tetragonal PdMn [P4/mmm], +3% biaxial strain in the (001) plane, other dimensions held
functional: HSE
remark: not the ground state
DOS within ~0.2 eV of EF: 0.306 states/eV per atom
spin polarisation near the Fermi level: -14.76 %
largest single-site spin moment (m_max): 4.449 μ_B
measured: unstrained PdMn (CuAuI type, P4/mmm): ordered moment 4.4 μB (for Mn, 298 K, neutron diffraction)

hexagonal MnTe [P6_3/mmc], +2% biaxial strain in the (0001) plane
functional: DFT-LDA
DOS within ~0.2 eV of EF: 0.582 states/eV per atom
mean Fermi speed: 2.731 10⁵ m/s
largest single-site spin moment (m_max): 3.563 μ_B
strain energy per atom: 4.709 meV/atom
average in-plane stress (tensile positive): 1.717 GPa
measured: unstrained MnTe (NiAs type, P63/mmc): ordered moment 5 μB (for Mn)

tetragonal BiIn [P4/nmm], +0.8% biaxial strain in the (110) plane
functional: mBEEF
remark: doubtful: the k-mesh, or the interpolation on it, may be too coarse
DOS within ~0.2 eV of EF: 0.233 states/eV per atom
mean Fermi speed: 6.285 10⁵ m/s

rhombohedral Mo2Cr4V [R-3m]
functional: GGA-PBEsol
DOS within ~0.2 eV of EF: 0.596 states/eV per atom

orthorhombic Hf4C3N [Cmmm]
functional: GGA-PBEsol
DOS within ~0.2 eV of EF: 0.167 states/eV per atom
arithmetic mean of the Voigt and Reuss shear moduli: 207.0 GPa
E_VRH: 492.8 GPa
Hill-averaged Poisson ratio: 0.190
polycrystalline longitudinal elastic wave velocity vl: 6.399 km s⁻¹
transverse acoustic velocity vT in polycrystalline form: 3.958 km s⁻¹

rhombohedral In3Se4 [R-3m], at 1 GPa
functional: r²SCAN
DOS within ~0.2 eV of EF: 0.153 states/eV per atom

cubic SnPu [Fm-3m]
functional: PBEsol+SOC
remark: not the ground state
DOS within ~0.2 eV of EF: 3.876 states/eV per atom
largest single-site spin moment (m_max): 4.553 μ_B
maximum on-site orbital magnetic moment (absolute value): 3.192 μ_B

tetragonal ordered Cu4Sn0.5Ge0.5 [P422], +0.5% uniaxial strain along [110]
functional: GGA-PBEsol
DOS within ~0.2 eV of EF: 0.271 states/eV per atom
strain energy per atom: 0.091 meV/atom
σ (uniaxial, tension positive): 0.551 GPa

hexagonal BiIn2Pd6Sb [P-6m2]
functional: r²SCAN
DOS within ~0.2 eV of EF: 0.494 states/eV per atom

cubic RhFeReGe [F-43m]
functional: WC
DOS within ~0.2 eV of EF: 1.056 states/eV per atom
mean Fermi speed: 2.642 10⁵ m/s
spin polarisation near the Fermi level: 7.78 %
largest single-site spin moment (m_max): 1.905 μ_B

tetragonal Ga2PdSc2 [P4/mbm]
functional: HSE
DOS within ~0.2 eV of EF: 0.495 states/eV per atom
arithmetic mean of the Voigt and Reuss shear moduli: 49.66 GPa
E_VRH: 127.9 GPa
second-order elastic constant C11: 146.5 GPa
second-order elastic constant C12: 112.5 GPa
second-order elastic constant C13: 62.96 GPa

tetragonal In2SnSe2Te2 [I-4m2]
functional: GGA-PBEsol
DOS within ~0.2 eV of EF: 0.305 states/eV per atom

trigonal Bi4Cd5Sr [P-3m1]
functional: r²SCAN
DOS within ~0.2 eV of EF: 0.231 states/eV per atom

orthorhombic IrTa [Pnma], on the lattice of TaCo
functional: GGA-PBEsol
DOS within ~0.2 eV of EF: 0.476 states/eV per atom

monoclinic Ga2As2Se3Te3 [P2/m], +1% uniaxial strain along [010], other dimensions held
functional: GGA-PBEsol
DOS within ~0.2 eV of EF: 0.297 states/eV per atom

KNp2S6 [Immm]
functional: r²SCAN
remark: doubtful: the average over energy may be far from the value at the Fermi level itself, and can even change the other way
DOS within ~0.2 eV of EF: 0.627 states/eV per atom

cubic PtEu2 [Fm-3m]
functional: WC
DOS within ~0.2 eV of EF: 3.559 states/eV per atom
mean Fermi speed: 0.543 10⁵ m/s
spin polarisation near the Fermi level: 91.16 %
largest single-site spin moment (m_max): 6.752 μ_B

BaAu3Cu2 [P6/mmm], on the lattice of BaPt3Cu2
functional: GGA-PBEsol
DOS within ~0.2 eV of EF: 0.373 states/eV per atom
arithmetic mean of the Voigt and Reuss shear moduli: 53.25 GPa
E_VRH: 143.7 GPa
second-order elastic constant C11: 230.2 GPa
second-order elastic constant C12: 121.2 GPa
second-order elastic constant C13: 120.8 GPa

orthorhombic Al2Cu2IrAg [Fmm2], on the lattice of RuIrCu2Al2
functional: HSE
DOS within ~0.2 eV of EF: 0.242 states/eV per atom

PbGe7 [P-4m2]
functional: r²SCAN
DOS within ~0.2 eV of EF: 0.043 states/eV per atom
arithmetic mean of the Voigt and Reuss shear moduli: 40.58 GPa
E_VRH: 99.72 GPa
second-order elastic constant C11: 121.8 GPa
second-order elastic constant C12: 23.24 GPa
second-order elastic constant C13: 39.76 GPa

tetragonal Pd7Ta [I4/mmm], +3% biaxial strain in the (110) plane, other dimensions held
functional: GGA-PBEsol
DOS within ~0.2 eV of EF: 0.495 states/eV per atom
strain energy per atom: 36.34 meV/atom
average in-plane stress (tensile positive): 12.41 GPa

hexagonal Ag2Ta [P6_422]
functional: GGA-PBEsol
DOS within ~0.2 eV of EF: 0.637 states/eV per atom

orthorhombic NbGeO4 [Cmmm], -2% biaxial strain in the (001) plane
functional: GGA-PBEsol
DOS within ~0.2 eV of EF: 0.250 states/eV per atom
strain energy per atom: 12.18 meV/atom
average in-plane stress (tensile positive): -9.070 GPa

tetragonal Al5Pt2Ti [I4/mmm], +1.2% uniaxial strain along [100]
functional: r2SCAN+SOC
DOS within ~0.2 eV of EF: 0.284 states/eV per atom